{"compound": "YScIn₂N₄", "space_group": "I4̄m2, tetragonal", "method": "MS0", "mean electron effective mass [m_e]": 0.19}
{"compound": "B4PAs2Sb", "space_group": "R3m", "system": "+1% biaxial strain in the (11-20) plane, other dimensions held", "method": "HSE06", "mean distance to the nearest neighbour [Å]": 2.061, "shortest distance from P to its first shell of neighbours [Å]": 1.942, "longest distance from P to its first shell of neighbours [Å]": 2.087}